Simulation summary

r²SCAN run on cubic Sc2O3 in Ia-3, cubic, defect pair of N replacing O and a Sc vacancy, charge -3, C1 symmetry, local vibrational mode: the only one found about its light atoms, mainly a stretch of Sc-N (remark: its lab check passed, but had no case like this; the defect has a further local mode, which wasn't calculated; may lie within the host's longitudinal optical band) finished: harmonic wavenumber ν̃ = 723 cm⁻¹, harmonic wavenumber after ¹⁴N → ¹⁵N isotopic substitution at the defect N atom = 718 cm⁻¹
r²SCAN run on W-doped InGaZnO4 (R3m, 4% of Ga sites, 4.9×10²⁰ cm⁻³), Ga and Zn in separate layers, periodic neutral dopants, undoped r2SCAN lattice, site symmetry 3m, no SOC (remark: not checked against measurements; another form is close in energy, and other methods may prefer it) finished: net magnetisation per impurity atom = 2.01 μB, W local moment = 1.50 μB, mag. moment on the atoms bonded to W = 0.17 μB
PBEsol ΔSCF on HSE06 geometries run on nitrogen-containing SiO2 on the ±(0001) surfaces of 4H-SiC, N atom (bonded to 1 H at 1.02 Å and 3 Si at 1.87 to 1.94 Å; bonded to the added H; 1.0 Å into the 4H-SiC from the interface at the C face (000-1) of 4H-SiC) at interstitial H (charge +1; at the interface at the C face (000-1) of 4H-SiC) in a stack (remark: atoms' shifts narrowly missed their lab check; one small model of the interface) finished: N 1s CLS vs. the same atom with the defect absent = 2.36 eV, initial-state contribution to the N 1s core-level shift relative to the same atom without the defect = 2.20 eV, final-state contribution to the N 1s core-level shift relative to the same atom without the defect = 0.16 eV
r²SCAN run on substitutional tungsten on an copper site in a-Cu50Zr50, site average (remark: not checked against measurements; a learned potential made the glass; some hops differ from the host atom's; only 1 site gave a value; sites were chosen for an easy hop of the host's atom) finished: binding energy of the solute–V_Cu pair at neighbouring sites (positive = bound) = 0.17 eV
r²SCAN run on TaN in P-6m2, Cl migration by the interstitial mechanism, at rest Cl takes a site of N and pushes that atom out, at the highest saddle for diffusion in three dimensions, Cl next to 1 N, host N displaced off the lattice sites finished: vibrational quantum of Cl for the lower of two modes orthogonal to the reaction coordinate (rigid host) = 51 meV, energy ħω of the higher of the two Cl modes transverse to the diffusion path (frozen lattice) = 75 meV
rev-vdW-DF2//r2SCAN+rVV10 run on otherwise bare InN(11-20), reaction CH3* + H* → CH4(g) (recombinative desorption) at two bonded surface atoms (In-CH3 and N-H), 1.40 nm² simulation cell (remark: r2SCAN+rVV10 missed its lab check on barriers; a higher saddle may lie on the way; the saddle covers only a later part of the step; the surface rearranged as it relaxed) finished: activation energy = 1.58 eV
r2SCAN+rVV10 run on amorphous SiO2 with 4.1 OH per nm², band of the O-H stretch of hydrogen-bonded OH bonded to Si (the lower in wavenumber of 2 such; 2 modes per cell) at the reacting site after the step O-H* + Si(nPr)(OMe)3 → O-Si(OMe)3* + C3H8, 1.5 nm² cell (remark: such values missed their lab check in r2SCAN+rVV10; one small patch, and a learned potential made the glass; the product may have lower forms) finished: intensity-weighted ⟨ν̃_harm⟩ = 3391 cm⁻¹, harmonic frequency with H replaced by D = 2477 cm⁻¹
DD-PBE0 on HSE06 geometries run on beta-Si3N4 in P63/m, Mg on Si's site next to interstitial O, charge -1, spin 1/2, about Cs symmetry, nucleus: Mg with 4 N at 1.91 to 2.22 Å and 1 O at 2.25 Å, part of the defect, 2.25 Å from the atom with the most spin finished: CQ(²⁵Mg) = 26.7 MHz, local spin population from Voronoi analysis = 0.008 electrons
RPBE on rescaled r2SCAN geometries run on NiAl in Pm-3m, cubic, one He atom captured by the Al monovacancy (remark: not checked against measurements; the lone vacancy reconstructs, with one Ni atom moved from its own site to a site of Al) finished: common logarithm of the vacancy content per matrix atom that puts half of the He in He–vacancy complexes at 100 °C = -38.1, common logarithm of the vacancy content per matrix atom that puts half of the He in He–vacancy complexes at 400 °C = -20.8, common logarithm of the vacancy content per matrix atom that puts half of the He in He–vacancy complexes at 800 °C = -12.7
PBEsol at r2SCAN's lattice run on rhombohedral LaAlO3 in R-3c, N on O's site, charge +3, C1 symmetry, local vibrational mode: the 2nd highest of 3 found about its light atoms (remark: its lab check passed, but had no case like this) finished: harmonic wavenumber ν̃ = 874 cm⁻¹
r2SCAN with a full core hole run on amorphous In-Ga-Zn-O (In:Ga:Zn = 2:3:1), O atom (neighbours In at 2.08 Å (which has 5 O), In at 2.08 Å (6 O), Zn at 2.15 Å (5 O), In at 2.50 Å (5 O); 3.76 Å from the defect) at an O vacancy (charge 0; the missing O was bonded to 3 In and 1 Ga; nearest metals In at 1.7 Å, In at 2.3 Å, Ga at 2.5 Å, Ga at 2.8 Å and In at 2.8 Å) (remark: such values missed their lab check; a learned potential made the glass) finished: O K-edge XAS onset shift vs. the same atom in the defect-free structure = -1.16 eV, O K-edge XAS spectral centroid relative to that of the same atom in the absence of the defect = -0.32 eV
RPBE//rev-vdW-DF2 run on CH3CH2I* dissociation to CH3CHI* and H* on the Mo(110) surface with 2.3 preadsorbed EtCp ligands per nm², periodic surface cell of 1.75 square nanometres (remark: any barrier to entering the layer is left out; a reactant or product has no intact minimum; further bonds break past the saddle) finished: apparent activation barrier, referenced to the gas-phase reactant = 2.13 eV
HISS run on c-Si, defect pair of substitutional N and substitutional S, overall spin moment 0 μB when the defect charge is +1, 1 μB when it is 0 (remark: depends on the cell's size) finished: mass-weighted lattice relaxation ΔQ between the +1 and 0 charge states = 0.42 amu^½ Å, maximum atomic displacement between charge states +1 and 0 = 0.02 Å
r2SCAN on HSE06 geometries run on bixbyite In2O3 in Ia-3, cubic, Hg replacing In, charge 0, spin 1/2, on the In site with 6 O at a mean 2.19 Å, about C2 symmetry, nucleus: In with 6 O at 2.12 to 2.23 Å, 2.23 Å from the atom with the most spin, mean of 2 alike finished: ¹¹⁵In nuclear quadrupole coupling constant = 114 MHz, local spin population from Voronoi analysis = -0.003 electrons
DD-PBE0 on HSE06 geometries run on zinc blende BN, B on the N site, charge -1, spin 1/2, about C3v symmetry, nucleus: N with 4 B at 1.55 to 1.57 Å, 2.64 Å from the atom with the most spin, mean of 3 alike finished: ¹⁴N isotropic hyperfine coupling constant = 4.85 MHz, axial part b of the ¹⁴N hyperfine interaction (A∥ = a_iso + 2b) = 1.81 MHz, ¹⁴N nuclear quadrupole coupling constant = 0.28 MHz, local spin population from Voronoi analysis = 0.025 electrons
r²SCAN run on a Si dangling bond (backed by three O) with added Cl near the interface of SiO2 on Si(001) (model 2), 2.6 Å into the amorphous SiO2 from interface 1 (remark: one site in one model; shallow levels aren't counted; a lower structure may be missing) finished: equilibrium charge state for any Fermi level position in the Si gap = 0.00 e
RPBE//rev-vdW-DF2 run on the reaction Ru(dmpd)2* → Ru(dmpd)* + dmpd* on Ru(0001) precovered with 3.8 NH per nm², 1.59 nm² cell, dmpd: 2,4-dimethylpentadienyl (remark: the path may rise further; any barrier to entering the layer is left out; only an estimate, as no saddle converged) finished: apparent activation barrier, referenced to the gas-phase reactant = 2.43 eV
binary-encounter-Bethe (BEB) theory on G0W0 levels//ωB97X-D3(BJ) run on gaseous Cu(acac)(CO), name: (acetylacetonato)(carbonyl)copper (remark: not checked against measurements) finished: electron-impact ionisation rate coefficient for Maxwellian electrons at kT = 2 eV = 6.1e-16 m³/s, electron-impact ionisation rate coefficient for Maxwellian electrons at kT = 3 eV = 4.3e-15 m³/s, electron-impact ionisation rate coefficient for Maxwellian electrons at kT = 5 eV = 2.6e-14 m³/s, electron-impact ionisation rate coefficient for Maxwellian electrons at kT = 10 eV = 1.4e-13 m³/s
PBE0-D3(BJ)/SMD//B3LYP-D4 run on splitting of the silicon model compound Si(SiH3)(OH)2-SiH3 at the Si-Si bond by the F⁻ anion in water, 2 additional explicit water molecules, 1 M etchant, associative mechanism (remark: this method missed its lab check) finished: ΔG‡ at 25 °C (maximum rise in G from the reactants or any prior minimum) = 38.3 kJ/mol, log10(k_Eyring/s⁻¹) per bond at 25 °C with 1 mol/L etchant = 6.1
LDA on r2SCAN+rVV10 geometries run on unsupported 6-cation-layer (001) slab cleaved from ferroelectric o-Hf0.5Zr0.5O2 (Pca21), polar axis c, Hf and Zr in alternating planes, -3% biaxial strain, 1 × (OH⁻ on the positive face and H⁺ on the negative face) per 25 Å² cell (remark: not checked against measurements; rough, as the bare film leaves this phase) finished: formation energy per pair of surface charges from the clean film and H2O (negative when energetically favoured) = -1.098 eV
r2SCAN ΔSCF on r2SCAN+rVV10 geometries run on amorphous Ta2O5 bearing 4.7 OH groups per square nanometer, S atom (bonded to H and C, and to Ta of the surface) of intact adsorbed EtSH, coverage = 0.79/nm2 (remark: its lab check passed, but had no case like this; one small patch, and a learned potential made the glass; the surface is metastable, as it has a lower form) finished: EB(S 2p3/2) (adsorbate-free surface E_vac = 0, calibrated to one experimental line) = 168.51 eV
harmonic transition-state theory on r2SCAN+rVV10//rev-vdW-DF2 run on Al(CH3)3* → Al(CH3)2* + CH3* on acac-precovered (2.5 nm⁻²) Al/Sc-terminated Al3Sc(111), 2.03 nm² cell, acac: acetylacetonate (remark: the same calculation in rev-vdW-DF2 missed its lab check on clean surfaces' barriers; the layer rearranges into a higher form than its reference, and a lower one may exist) finished: log10(k1/s⁻¹), forward step, T = 200 °C = 6.5, log10(k1/s⁻¹), forward step, T = 300 °C = 7.6, log10(k1/s⁻¹), forward step, T = 400 °C = 8.3, log10 kb (s⁻¹ per site, unit coverages) at 300 °C = 4.4, base-10 logarithm of the reaction probability per incident gas molecule at 300 °C, if not blocked by the layer = -3.5
transition-state theory on r2SCAN+rVV10 run on vitreous GeO2, one N2 molecule, at one cell's bottleneck, in a ring of 11 Ge and 11 O atoms, centred 1.72 Å from the nearest atom of the undisturbed glass, closest contact N to O 2.57 Å (remark: not checked against measurements; a learned potential made the glass; the top is approximate, as no saddle converged; uncertain by an order of magnitude or more; a real film may be far more permeable) finished: log10 P at 25 °C for that cell (dilute-gas permeability P in mol/(m·s·Pa)) = -37.0, log10 P at 200 °C for that cell (dilute-gas permeability P in mol/(m·s·Pa)) = -28.9, log10 P at 400 °C for that cell (dilute-gas permeability P in mol/(m·s·Pa)) = -24.7
r²SCAN run on zinc-blende GaAs in F-43m, As on Ga's site next to Zn on Ga's site, in its lowest form at each charge finished: E(0/−1) - E_VBM = 0.81 eV, d(ET − EV)/dp, 0/-1 level = 22 meV/GPa, rate of change with pressure of EC − ET for the (0/-1) level = 88 meV/GPa
r2SCAN on r2SCAN+rVV10 geometries run on uncovered (0001) face of cobalt, adsorbed atomic Cl, coverage = 1.19/nm2 finished: Φ (with adsorbate) = 5.00 eV
LAK on r2SCAN geometries run on a-Ga-Zn-O (cation ratio Ga:Zn = 2:1), Ga atom (bonded to 4 O; 2.50 Å from the defect) at interstitial H (charge -1; as H on metal; nearest metals Zn at 1.7 Å, Zn at 1.7 Å, Ga at 2.5 Å, Ga at 3.1 Å and Ga at 3.3 Å) (remark: such values missed their lab check; a learned potential made the glass; usually not the lowest form at this charge; includes a lasting rearrangement of the glass) finished: gallium-71 quadrupolar coupling C_Q = -12.6 MHz
HSE run on α-Al2O3 in R-3c, Ge on Al's site next to Zr on Al's site, in its lowest form at each charge (remark: the supercell may bias an open shell's anisotropy; not checked against measurements) finished: lowest diagonal component of the elastic dipole tensor in its principal axes, for charge state -1 and a Fermi level at the valence band edge (positive if it swells the crystal) = 19.4 eV, intermediate principal value of the force dipole tensor (elastic dipole, positive for dilation of the crystal) in the -1 charge state, EF at the valence band top = 48.8 eV, largest eigenvalue of the defect force-dipole tensor at charge -1, with the Fermi level at the valence band edge (positive when the defect expands the lattice) = 48.8 eV
DFT-LDA run on layered hexagonal ZnS doped with 25 cat% Mg, held flat, fully relaxed, single Zn36Mg12S48 SQS (remark: not checked against measurements) finished: energy relative to the wurtzite phase = 275.7 meV per formula unit
DD-PBE0 on r2SCAN geometries run on excess Ge atom in non-crystalline AlN, Fermi level in the centre of the gap (remark: not checked against measurements; a learned potential made the glass; no lower charge was tried) finished: q of the most stable charge state = 2 e
r²SCAN run on 3C-SiC, defect pair of O replacing C and P replacing Si, 3C polytype, charge +1, C3v symmetry, atom: the defect's O, with 3 Si as neighbours finished: maximum eigenvalue of the atom's 3×3 on-site Hessian block (all other atoms frozen) = 15.6 eV/Å², on-site IFC (intermediate axis, other atoms fixed) = 14.9 eV/Å², on-site IFC (softest axis, other atoms fixed) = 11.6 eV/Å²
r2SCAN+rVV10 run on otherwise clean Si0.5Ge0.5(001)(2×1) of an unrelaxed epilayer lattice-locked to silicon, −2.0% biaxial strain, reaction SiHCl2* → SiHCl* + Cl* (decomposition of an adsorbed fragment; the group's Cl moves to a surface Si atom that is three or more bonds from its site, and its Si atom bonds to a surface Si atom that is two bonds from its site) at the two atoms of one dimer (Si-SiHCl2 and Si-H), 2.36 nm² simulation cell (remark: one random arrangement of the alloy) finished: ΔE_ZPE of activation = -0.02 eV
harmonic transition-state theory on RPBE//rev-vdW-DF2 run on dissociation of adsorbed SiHCl3 into SiCl3* and H* on Si-terminated NiSi2(111) bearing 5.2 CH2CHCH2 per nm², periodic surface cell of 1.15 square nanometres (remark: the surface itself rearranges; the layer has a lower arrangement that the search missed; the search may have missed a lower arrangement of the layer; no saddle was found on the path; may be too fast, as any rise to the separated fragments isn't counted; the reactant is unbound in this method, so this means little) finished: log10(k1/s⁻¹), forward step, T = 200 °C = -1.7, log10(k1/s⁻¹), forward step, T = 300 °C = 1.0, log10(k1/s⁻¹), forward step, T = 400 °C = 2.9